Computed values

formula & symmetry & system & theory & remark & result \\
\hline
breakdown of CC(CF3)O already adsorbed on iridium (100) into CF3CO* and adsorbed C & - & - & harmonic transition-state theory on optB88-vdW//rev-vdW-DF2 & the same calculation in rev-vdW-DF2 missed its lab check on barriers & log10(k_1/s⁻¹), forward step, T = 200 °C 3.9; log10(k_1/s⁻¹), forward step, T = 300 °C 5.5; log10(k_1/s⁻¹), forward step, T = 400 °C 6.7; log10 of the reverse rate coefficient in s⁻¹ per surface site at 300 °C, for unit coverages of the reacting species -1.8 \\
gaseous SiI & - & name: iodosilylidyne radical & G0W0@ωB97X-D3(BJ)//ωB97X-D3(BJ) & not checked against measurements & IE of occupied level 7, numbered from the top with degenerate levels merged 21.6 eV \\
reaction Si2H6* → 2 SiH3* on Ni/Si-terminated NiSi(111) precovered with 1.9 acac per nm² & - & 1.54 nm² cell, acac: acetylacetonate & harmonic transition-state theory on RPBE//rev-vdW-DF2 & the path may rise further; only an estimate, as no saddle converged & log10 of the reverse rate coefficient in s⁻¹ per surface site at 300 °C, for unit coverages of the reacting species -3.4; log10 of the reactive uptake coefficient at 300 °C, excluding site blocking by the layer -14.6 \\
pristine α-Al2O3(0001) & - & reaction AlCl3(CO)2* + 3 H* (on O) → Al vacancy holding 3 H + AlCl3(CO)2(g) at a top Al atom (originally bonded to 3 O), periodic surface cell, 1.37 nm² in area & RPBE//r²SCAN+rVV10 & not checked against measurements; a state may be metastable; the last uptake includes an O atom's return to its site & energy change on desorption of the etch product 1.06 eV \\
wurtzite GaN & P63mc & Zn on Ga's site next to a vacancy of N, net spin 1 μB at charge +1 and 0 μB at charge 0 & DD-r²SCAN & one charge is never the lowest (negative U) & transition level ε(0/+) measured from the VBM 1.13 eV; transition level ε(0/+) measured down from the CBM 2.56 eV \\
inward chlorine diffusion at WSi2(112) (tetragonal phase, Si-terminated) & - & θ = 1.2 Cl atoms nm⁻², penetration from the preferred surface site to the preferred site 2.15–4.3 Å deep & RPBE + harmonic transition-state theory on rescaled rev-vdW-DF2 geometries and vibrations & not checked against measurements; rough, as the saddle is mainly a motion of other atoms; the saddle leads to a state with a displaced host atom & log₁₀(k/s⁻¹) at 200 °C -95.4; log₁₀(k/s⁻¹) at 300 °C -76.7; log₁₀(k/s⁻¹) at 400 °C -63.5 \\
amorphous SiO2 with 2.1 OSiMe3 and 2.1 OH per nm² & - & etch step (*O)3Si(OSi(CH3)3) + H2O(g) → (*O)2Si(OH)(OSi(CH3)3) + *OH (H2O breaking the Si-O back bond), at the Si that starts bonded to O at 1.59, O at 1.61, O at 1.65 and O at 1.65 Å, whose 1.65 Å bond breaks, 1.45 nm² cell & HSE06-D3(BJ)//r²SCAN+rVV10 with a CCSD(T) cluster correction & r2SCAN+rVV10 missed its lab check on barriers; one patch of a glass that a learned potential made; one site of one small amorphous model & activation energy from the adsorbed state 1.33 eV; transition-state energy relative to the separated reactants 1.02 eV; E_a,rev 2.00 eV \\
HfSiO4 & I41/amd & Al on Si's site next to La on Hf's site, charge -1, spin 1/2, about C1 symmetry, nucleus: Si with 4 O at 1.62 to 1.64 Å, 2.95 Å from the atom with the most spin & hybrid DFT (HSE06) & - & spin-up minus spin-down electron count in the atom's Voronoi cell -0.002 electrons; s-orbital spin population in the atom's PAW sphere -0.001 electrons; l = 1 component of the spin population in the atom's PAW sphere -0.001 electrons \\